First-principles data

Within optPBE-vdW, MnFe3In4 (P4/mmm, No. 123) is found to have a volume per atom of 17.1 Å3/atom. Pt2NiAl4 (R-3m, No. 166) was studied in LDA, where its volume per atom equals 14.4 Å3/atom.